First-principles data

Q: What does GGA-PBEsol give for AuCuGa2O4 (P-6m2, No. 187)?
A: The formation energy is -1.30 eV/atom.

Q: What does PET-OMat-S (machine-learned potential) give for Cd3SSeTe (Imm2, No. 44)?
A: The formation energy is -0.56 eV/atom.

Q: What does r²SCAN+SOC give for Nb3C2 (R-3c, No. 167)?
A: The formation energy is -0.66 eV/atom.

Task: estimate the r²SCAN+SOC result for RbCsPtF6 (P312, No. 149).
Answer: formation energy -2.31 eV/atom

Task: estimate the r²SCAN+SOC result for ordered Sn0.625Si0.375 (Amm2, No. 38).
Answer: formation energy 0.15 eV/atom

Q: What does RPA@r²SCAN give for kesterite-type CZGeS?
A: The formation energy is -0.66 eV/atom.

Q: What does LDA give for BaCuSn2Ge (I4mm, No. 107) (remark: doubtful: it includes the strain energy of another functional's geometry)?
A: The formation energy is -0.42 eV/atom.

Q: What does GGA-PBEsol give for MgPb3S2Se2 (Pmm2, No. 25)?
A: The formation energy is -0.70 eV/atom.

Task: estimate the BEEF-vdW result for K2MgGeO4 (I-4, No. 82).
Answer: formation energy -2.10 eV/atom

Task: estimate the vdW-DF-cx result for CsNaTe (P-6m2, No. 187).
Answer: formation energy -1.10 eV/atom

Task: estimate the HSE06 result for Hf2NbInC (P4/mmm, No. 123).
Answer: formation energy -0.46 eV/atom

Q: What does LDA give for In3PAs2 (Pmm2, No. 25) (remark: doubtful: it includes the strain energy of another functional's geometry)?
A: The formation energy is -0.20 eV/atom.

Task: estimate the HSE06 result for Zn4SeSPo2 (I-4).
Answer: formation energy -0.62 eV/atom

Q: What does HSE06 give for CaZrRhAl (F-43m, No. 216)?
A: The formation energy is -0.47 eV/atom.

Q: What does RPA@r²SCAN give for TiNi2Si2 (I4/mmm)?
A: The formation energy is -0.54 eV/atom.

Task: estimate the RPA@PBEsol result for Sc2FePd (P4/mmm, No. 123) (remark: doubtful: it includes the strain energy of another functional's geometry).
Answer: formation energy -0.53 eV/atom

Task: estimate the PBEsol+D3(BJ) result for CaIn3 (Pm-3m).
Answer: formation energy -0.42 eV/atom

Task: estimate the LDA result for YTaGa (P4/nmm, No. 129).
Answer: formation energy -0.40 eV/atom

Q: What does PET-OMat-S (machine-learned potential) give for ordered Na1.5Rb0.5AgBi (Pm, No. 6)?
A: The formation energy is -0.26 eV/atom.

Q: What does vdW-DF2 give for Sc2SeS2 (Pm, No. 6)?
A: The formation energy is -1.98 eV/atom.

Task: estimate the PBEsol+D3 result for ordered CdSi1.5Ge0.5O5 (P-1, No. 2) (remark: doubtful: it includes the strain energy of another functional's geometry).
Answer: formation energy -2.24 eV/atom

Task: estimate the PET-OMAD-S (machine-learned potential) result for chalcopyrite BeGeAs2.
Answer: formation energy -0.16 eV/atom

Q: What does MACE-MPA-0 (machine-learned potential) give for Ag2TeO4 (Fddd) (remark: doubtful: it relaxed to a cell whose proportions differ from the given one's by over 8%)?
A: The formation energy is -0.66 eV/atom.

Q: What does r²SCAN give for Sc2CoPd (P4/mmm, No. 123)?
A: The formation energy is -0.67 eV/atom.